At the rev-vdW-DF2//r²SCAN+rVV10 level, the reaction H(g) → H(surface) on 1L MoS$_2$, adsorbed hydrogen at an areal density of 1.4 atoms/nm² (1.40 nm^2 surface supercell) (remark: not checked against measurements) shows a mean energy of reaction for building up this coverage from zero of -0.96 eV. At the r²SCAN+rVV10 level, the reaction NH2(surface) + HF(g) → F(surface) + NH3(g) on AlN(10-10), with one NH2 on each top Al and one H on each top N, after replacing 2.2 NH2 per nm² by F (0.93 nm^2 surface supercell) (remark: not checked against measurements) shows a mean energy of reaction for building up this coverage from zero of -1.45 eV and a mean differential reaction energy over the coverage step from 1.1 per nm² to this coverage of -1.46 eV. At the HSE06//r²SCAN+rVV10 level, the reaction O(surface) + 2 HF(g) → 2 F(surface) + H2O(g) on rearranged form of fluorinated β-Ga2O3(010), with terminal F and bridging F, after replacing 4.4 O per nm² by 2 F each (1.37 nm² cell) (remark: not checked against measurements; a rebuilt layer, which a real surface needn't reach) shows a mean energy of reaction for building up this coverage from zero of -0.78 eV and a mean differential reaction energy over the coverage step from 2.9 per nm² to this coverage of -0.65 eV. At the RPBE//r²SCAN+rVV10 level, the reaction H(surface) + HF(g) → F(surface) + H2(g) on partially F-substituted Si(110):H (one H per top Si atom, 2.4 H nm⁻² exchanged for F) (1.25 nm^2 surface supercell) (remark: r2SCAN+rVV10 missed its lab check on metals) shows a mean energy of reaction for building up this coverage from zero of -0.84 eV and a mean differential reaction energy over the coverage step from 0.8 per nm² to this coverage of -0.83 eV. According to r²SCAN+rVV10, the reaction O(surface) + Cl2(g) → 2 Cl(surface) + 1/2 O2(g) on initially bare amorphous HfO$_2$ surface after substitution of 2 Cl for each of 2.5 O atoms per nm² (1.20 nm^2 surface supercell) (remark: not checked against measurements; a rebuilt layer, which a real surface needn't reach; one patch of a glass that a learned potential made) has a mean energy of reaction for building up this coverage from zero of -1.50 eV. At the rev-vdW-DF2//r²SCAN+rVV10 level, the reaction HCl(g) → Cl(surface) + 1/2 H2(g) on Mo(110) surface carrying 1.2 adsorbed chlorine atoms per nm², with no termination before adsorption (0.84 nm^2 surface supercell) (remark: r2SCAN+rVV10 missed its lab check) shows a mean energy of reaction for building up this coverage from zero of -2.15 eV. According to RPBE//r²SCAN+rVV10, the reaction HF(g) → HF(surface, split or whole) on hydroxylated monoclinic ZrO2(-111), with 4.5 bridging OH per nm², after adsorbing 6.0 HF per nm² (1.33 nm² cell) (remark: not checked against measurements; a rebuilt layer, which a real surface needn't reach) has a mean energy of reaction for building up this coverage from zero of -0.97 eV and a mean differential reaction energy over the coverage step from 4.5 per nm² to this coverage of -0.21 eV. At the RPBE//r²SCAN+rVV10 level, the reaction HCl(g) → Cl(surface) + 1/2 H2(g) on Pt(110) surface carrying 2.3 adsorbed chlorine atoms per nm², with no termination before adsorption (0.87 nm^2 surface supercell) (remark: r2SCAN+rVV10 missed its lab check; its electronic state is in doubt; r2SCAN+rVV10's magnetism here may be an artefact) shows a mean energy of reaction for building up this coverage from zero of -0.68 eV. At the r²SCAN+rVV10 level, the reaction 1/2 H2(g) → H(surface) on Ru(0001) surface carrying 11.9 adsorbed hydrogen atoms per nm², with no termination before adsorption (0.76 nm^2 surface supercell) (remark: this method missed its lab check) shows a mean energy of reaction for building up this coverage from zero of -0.68 eV and a mean differential reaction energy over the coverage step from 7.9 per nm² to this coverage of -0.65 eV. At the rev-vdW-DF2//r²SCAN+rVV10 level, the reaction 1/2 O2(g) → O(surface) on Cu(110) surface carrying 22.3 adsorbed oxygen atoms per nm², with no termination before adsorption (0.72 nm^2 surface supercell) (remark: r2SCAN+rVV10 missed its lab check; a rebuilt layer, which a real surface needn't reach; r2SCAN+rVV10's magnetism here may be an artefact) shows a mean energy of reaction for building up this coverage from zero of -1.45 eV and a mean differential reaction energy over the coverage step from 16.7 per nm² to this coverage of -1.31 eV. At the rev-vdW-DF2//r²SCAN+rVV10 level, the reaction 1/2 Br2(g) → Br(surface) on Al(110) surface carrying 17.8 adsorbed bromine atoms per nm², with no termination before adsorption (0.90 nm^2 surface supercell) (remark: r2SCAN+rVV10 missed its lab check; a rebuilt layer, which a real surface needn't reach) shows a mean energy of reaction for building up this coverage from zero of -1.67 eV and a mean differential reaction energy over the coverage step from 13.3 per nm² to this coverage of -1.15 eV. At the RPBE//r²SCAN+rVV10 level, the reaction HF(g) → HF(surface, split or whole) on initially bare rutile TiO2(110), after adsorbing 1.7 HF per nm² (1.15 nm² cell) (remark: not checked against measurements; a rebuilt layer, which a real surface needn't reach; sensitive to the slab's thickness) shows a mean energy of reaction for building up this coverage from zero of -0.99 eV and a mean differential reaction energy over the coverage step from 0.9 per nm² to this coverage of -0.97 eV. According to rev-vdW-DF2//r²SCAN+rVV10, the reaction HF(g) → F(surface) + 1/2 H2(g) on F-adsorbed NiSi(010) (7.1 atoms/nm² on the bare surface, Pnma setting with b shortest) (1.13 nm^2 surface supercell) (remark: not checked against measurements; a rebuilt layer, which a real surface needn't reach; the starting surface has a lower form) has a mean energy of reaction for building up this coverage from zero of -1.46 eV. At the RPBE//r²SCAN+rVV10 level, the reaction 1/2 H2(g) → H(surface) on Ni(100) surface carrying 25.0 adsorbed hydrogen atoms per nm², with no termination before adsorption (0.96 nm^2 surface supercell) (remark: r2SCAN+rVV10 missed its lab check; a rebuilt layer, which a real surface needn't reach; its electronic state is in doubt) shows a mean energy of reaction for building up this coverage from zero of -0.19 eV and a mean differential reaction energy over the coverage step from 16.6 per nm² to this coverage of 0.18 eV. At the RPBE//r²SCAN+rVV10 level, the reaction OH(surface) + HF(g) → F(surface) + H2O(g) on hydroxylated (0001) surface of α-Al$_2$O$_3$ (15.3 bridging OH per nm²) after OH-to-F exchange of 0.7 per nm² (1.37 nm^2 surface supercell) (remark: not checked against measurements) shows a mean energy of reaction for building up this coverage from zero of -0.82 eV. According to rev-vdW-DF2//r²SCAN+rVV10, the reaction OH(surface) + HF(g) → F(surface) + H2O(g) on α-cristobalite SiO2(101) with 4.9 single silanols per nm², after replacing 4.9 OH per nm² by F (1.63 nm² cell) (remark: not checked against measurements) has a mean energy of reaction for building up this coverage from zero of -0.31 eV and a mean differential reaction energy over the coverage step from 3.7 per nm² to this coverage of -0.29 eV. At the HSE06//r²SCAN+rVV10 level, the reaction O(surface) + 2 HF(g) → 2 F(surface) + H2O(g) on initially bare (10$\bar{1}$0) surface of wurtzite ZnO, with 8.9 nm⁻² O each replaced by 2 F (1.34 nm^2 surface supercell) (remark: not checked against measurements) shows a mean energy of reaction for building up this coverage from zero of -1.38 eV and a mean differential reaction energy over the coverage step from 6.0 per nm² to this coverage of -0.75 eV. At the (RPA+rSE)@PBEsol//r²SCAN+rVV10 level, the reaction 1/2 H2(g) → H(surface) on initially bare InP(110), after adsorbing 10.9 H per nm² (1.47 nm² cell) (remark: r2SCAN+rVV10 missed its lab check on metals; a rebuilt layer, which a real surface needn't reach) shows a mean energy of reaction for building up this coverage from zero of -0.02 eV. According to rev-vdW-DF2//r²SCAN+rVV10, the reaction 1/2 O2(g) → O(surface) on Cl/Si$_{0.5}$Ge$_{0.5}$(100)-(2×1) (one Cl per dimer atom) + 1.6 O(ads) per nm² (1.23 nm^2 surface supercell) (remark: r2SCAN+rVV10 missed its lab check on metals; a rebuilt layer, which a real surface needn't reach; one random arrangement of the alloy) has a mean energy of reaction for building up this coverage from zero of -3.51 eV and a mean differential reaction energy over the coverage step from 0.8 per nm² to this coverage of -3.52 eV. At the r²SCAN+rVV10 level, the reaction HCl(g) → Cl(surface) + 1/2 H2(g) on Ag(111) surface carrying 3.5 adsorbed chlorine atoms per nm², with no termination before adsorption (0.86 nm^2 surface supercell) (remark: this method missed its lab check) shows a mean energy of reaction for building up this coverage from zero of -1.07 eV. At the (RPA+rSE)@PBEsol//r²SCAN+rVV10 level, the reaction O(surface) + 2 HF(g) → 2 F(surface) + H2O(g) on initially bare amorphous InGaZnO$_4$ surface after substitution of 2 F for each of 6.0 O atoms per nm² (1.16 nm^2 surface supercell) (remark: not checked against measurements; one patch of a glass that a learned potential made) shows a mean energy of reaction for building up this coverage from zero of -1.84 eV. According to r²SCAN+rVV10, the reaction H(g) → H(surface) on W(110) surface carrying 3.5 adsorbed hydrogen atoms per nm², with no termination before adsorption (0.85 nm^2 surface supercell) (remark: this method missed its lab check) has a mean energy of reaction for building up this coverage from zero of -3.21 eV. At the RPBE//r²SCAN+rVV10 level, the reaction 1/2 H2(g) → H(surface) on Pd(111) surface carrying 7.6 adsorbed hydrogen atoms per nm², with no termination before adsorption (0.79 nm^2 surface supercell) (remark: r2SCAN+rVV10 missed its lab check; its electronic state is in doubt; r2SCAN+rVV10's magnetism here may be an artefact) shows a mean energy of reaction for building up this coverage from zero of -0.34 eV and a mean differential reaction energy over the coverage step from 5.1 per nm² to this coverage of -0.29 eV. According to rev-vdW-DF2//r²SCAN+rVV10, the reaction 1/2 H2(g) → H(surface) on Rh(111) surface carrying 4.0 adsorbed hydrogen atoms per nm², with no termination before adsorption (0.75 nm^2 surface supercell) (remark: r2SCAN+rVV10 missed its lab check; r2SCAN+rVV10's magnetism here may be an artefact) has a mean energy of reaction for building up this coverage from zero of -0.52 eV and a mean differential reaction energy over the coverage step from 1.3 per nm² to this coverage of -0.52 eV.